Calculated properties

crystal & symmetry & system & method & remark & result \\
\hline
CaAg & #63 & (010) slab, film 5.7 angstroms in thickness & LDA & - & work function Φ 1.8 eV \\
YSc2N3 & #12 & Cd dopant on a Sc site (site 1 of 3), 1/8 substitution & GGA-PBEsol & doubtful: it includes the strain energy of another functional's geometry & substitution energy E_sub 6.1 eV \\
YInSc4N6 & #65 & - & PET-MAD-S 1.6 (machine-learned potential) & - & formation energy from the elements -1.8 eV per atom \\
FeNiB2 & #11 & (010) slab, film 6.0 angstroms in thickness & GGA-PBEsol & doubtful & γ_surf 3.3 J/m2 \\
MgVAsO6 & Cm & - & HSE & - & theoretical bandgap 3.9 eV \\
Ru3Cu & #187 & - & GGA-PBE & - & a 2.702 Å; lattice parameter c 8.569 Å \\
MoIr3 & #221 & neutral O interstitial, 32-site supercell & LDA & - & near-Fermi-level density of states (DOS, window half-width ≈ 0.4 eV) 0.746 states/eV per atom \\
In4AlGaN6 & #8 & - & HSE & - & theoretical largest gap near E_F 1.368 eV; theoretical E_gap (HOMO-LUMO) 1.368 eV \\